r2SCAN meta-GGA run on rhombohedral TiV2N3 [R-3m, no. 166] finished: shear modulus = 182 GPa, Young's modulus = 459 GPa
HSE06 hybrid DFT run on monoclinic Ba3Al2Bi4 [C2/c, no. 15] finished: computed least direct gap = 0.80 eV, density = 6.27 g/cm³, energy above competing phases = 19 meV/atom
r2SCAN meta-GGA run on orthorhombic Ba3Sb2 (tribarium diantimonide) [Fddd, no. 70], (103) facet finished: surface energy = 0.31 J/m2
isotropic Eliashberg theory in r2SCAN run on tetragonal Zr2Si (dizirconium silicide) [I4/mcm, no. 140] finished: superconducting temperature by isotropic Eliashberg theory in r2SCAN, with any correction for spin-orbit coupling = 0.0 K
r2SCAN+U run on cubic NiO2 (nickel dioxide) [Fd-3m, no. 227], (111) facet, NSP calculation (remark: may be polar) finished: surface energy = 2.19 J/m2
r2SCAN+rVV10 run on monoclinic Rb5ErBr8 [C2/m, no. 12] finished: volume = 40.5 Å³/atom
r2SCAN+U run on CuZnF4 [C2/m] finished: largest atomic moment = 0.81 μB, magnetisation = 0.00 T, lead of parallel spins over the best other order = -2 meV per magnetic atom
r2SCAN meta-GGA run on hexagonal V5P3N [P63/mcm, no. 193] finished: spin polarisation of the current, negative for the minority spin = 0.00 %, lowest plasma frequency of any direction = 2.07 eV, highest plasma frequency of any direction = 3.08 eV, resistivity times mean free path = 18.6 10⁻¹⁶ Ω m², resistivity times mean free path, along the best axis = 12.4 10⁻¹⁶ Ω m², resistivity times mean free path, along the worst axis = 24.9 10⁻¹⁶ Ω m²
r2SCAN+rVV10 run on orthorhombic AuIn3Te5 [C222, no. 21] finished: computed band gap = 0.27 eV
r2SCAN meta-GGA run on CsGaP [Immm] finished: density = 3.45 g/cm³, energy above competing phases = 111 meV/atom, cohesive energy = 2.72 eV/atom
HSE06+D3 run on monoclinic ordered Sr0.5Ca0.5In2SbAs [P21/m, no. 11] finished: volume = 27.4 Å³/atom
HSEsol run on orthorhombic ordered Ge0.25Si0.75C [Pmn21, no. 31] finished: computed band gap = 3.12 eV